Computed values

[DFT-r2SCAN] Zn2Au2O3 (P21/c): formation energy from the elements = -0.94 eV/atom
[r2SCAN+rVV10] o-silicon phosphide: formation energy from the elements = -0.17 eV/atom; vs experiment: formation enthalpy = -62 kJ/mol (298 K, relative to white phosphorus)
[DFT-r2SCAN] K2BaBi3MnFe5O15 (P-1): formation energy from the elements = -1.75 eV/atom
[r2SCAN+U] SrFeO(BO3) (Pnma): formation energy from the elements = -2.57 eV/atom
[DFT-r2SCAN] TaFeAl2 (P1): formation energy from the elements = -0.30 eV/atom
[DFT-r2SCAN] W4Fe2Ge (I4/mmm): formation energy from the elements = 0.03 eV/atom
[DFT-r2SCAN] MgTa2Mn (P4/mmm): formation energy from the elements = 0.06 eV/atom
[DFT-r2SCAN] Co6GaGe (P-6m2): formation energy from the elements = 0.02 eV/atom
[DFT-r2SCAN] Y5N4 (R-3m): formation energy from the elements = -1.73 eV/atom
[r2SCAN+rVV10] Sr2SnWO6 (P-1): formation energy from the elements = -2.68 eV/atom
[r2SCAN+rVV10] Co2Au2Se5 (C2/m): formation energy from the elements = -0.15 eV/atom
[r2SCAN+rVV10] BiSc2Se5 (C2/m): formation energy from the elements = -1.33 eV/atom